DFT results

According to optB88-vdW//rev-vdW-DF2, the Co(CO)$_{2}$ adsorbate on the CoAl(110) slab with mixed Al–Co termination and a pre-existing adlayer of 6.6 CO units per nm² (0.91 nm² surface supercell) (remark: the same calculation in rev-vdW-DF2 missed its lab check on clean surfaces; the program warned about an electronic state; the layer rearranges into a higher form than its reference, and a lower one may exist; a ligand is bound by another atom than usual) has a ΔE$_{ads}$ relative to the clean surface (positive = weaker adsorption) of 1.01 eV.

According to r2SCAN+rVV10//rev-vdW-DF2, H$_{2}$ adsorbed on the Cl-precovered (6.9 nm⁻²), Al/Rh-terminated RhAl(110) surface (1.01 nm² surface supercell) (remark: the same calculation in rev-vdW-DF2 missed its lab check on clean surfaces; it may split as it lands) has a ΔE$_{ads}$ relative to the clean surface (positive = weaker adsorption) of 0.35 eV.

At the r2SCAN+rVV10//rev-vdW-DF2 level, Co(iPr-dad)2 adsorbed on Co/Si-terminated CoSi(100) precovered with 3.8 I per nm² (1.56 nm² cell, iPr-dad: 1,4-diisopropyl-1,4-diazabutadiene) (remark: the same calculation in rev-vdW-DF2 missed its lab check on clean surfaces; the energy of spin polarization is rev-vdW-DF2's; the search may have missed a lower arrangement of the layer; the slab's lower magnetic state isn't used; it binds differently on the clean surface) shows a ΔE$_{ads}$ relative to the clean surface (positive = weaker adsorption) of -0.12 eV.

At the optB88-vdW//rev-vdW-DF2 level, NH$_{3}$ adsorbed on Rh(111) precovered with 1.3 hfac per nm² (1.57 nm² cell, hfac: hexafluoroacetylacetonate) (remark: the same calculation in rev-vdW-DF2 missed its lab check on clean surfaces; the clean surface's cell may differ in width) shows a ΔE$_{ads}$ relative to the clean surface (positive = weaker adsorption) of -0.55 eV.

At the RPBE//rev-vdW-DF2 level, Mo((CH3)3CN)2(N(CH3)2)2 adsorbed on Mo(321) precovered with 9.0 NH per nm² (1.67 nm² surface supercell) (remark: the same calculation in rev-vdW-DF2 missed its lab check on clean surfaces; the layer rearranges into a higher form than its reference, and a lower one may exist; it may split as it lands; an adsorbed state may be short-lived; the search may have missed a lower arrangement of the layer) shows a ΔE$_{ads}$ relative to the clean surface (positive = weaker adsorption) of 1.60 eV.

According to rev-vdW-DF2, TiI4 on I-precovered (6.6 nm⁻²) Al-terminated γ-TiAl(110) (in-plane cell area 1.37 nm²) (remark: this method missed its lab check on clean surfaces; the surface itself rearranges; may include a further rebuilding of the surface; it binds differently on the clean surface) has a ΔE$_{ads}$ relative to the clean surface (positive = weaker adsorption) of 0.45 eV.

At the RPBE//rev-vdW-DF2 level, SiCl adsorbed on Si-terminated Mo3Si(110) precovered with 11.8 O per nm² (1.35 nm² cell) (remark: the same calculation in rev-vdW-DF2 missed its lab check on clean surfaces; the surface itself rearranges; the layer rearranges into a higher form than its reference, and a lower one may exist; an adsorbed state may be short-lived; the layer has a lower arrangement that the search missed; the clean surface was searched harder than the layer) shows a ΔE$_{ads}$ relative to the clean surface (positive = weaker adsorption) of 0.99 eV.

According to r2SCAN+rVV10//rev-vdW-DF2, SiH$_{2}$ on the Si-terminated IrSi(011) surface (axes b < a < c) with a precoverage of 15.3 Si per nm² (1.57 nm² surface supercell) (remark: the same calculation in rev-vdW-DF2 missed its lab check on clean surfaces; the surface itself rearranges; an adsorbed state may be short-lived; the layer is metastable) has a ΔE$_{ads}$ relative to the clean surface (positive = weaker adsorption) of 0.69 eV.